compound; system; functional; remark; result
amorphous InGaZnO4 (cooled at 3 K/ps); "O atom (bonded to 1 In and 2 Ga; 3.33 Å from the defect) at interstitial H (charge -1; as a hydroxyl; nearest metals Zn at 2.4 Å, Ga at 2.5 Å, In at 2.6 Å, In at 2.7 Å and Zn at 3.0 Å)"; HSE06 on r2SCAN geometries; "such values missed their lab check; a learned potential made the glass; it may ionize in a larger cell; metals trap two of the electrons, and in HSE06 such forms are almost never as stable as charge +1; includes a lasting rearrangement of the glass"; C_Q (e²qQ/h) of ¹⁷O 4.96 MHz
amorphous In-Ga-Zn oxide (In:Ga:Zn = 10:1:1); O atom (bonded to 3 In at 2.14 to 2.20 Å), defect-free, quenched sample 1; r²SCAN; "such values missed their lab check; a learned potential made the glass; the sign means little, as η is near 1"; "C_Q (e²qQ/h) of ¹⁷O -1.98 MHz; electric-field-gradient (EFG) asymmetry η 1"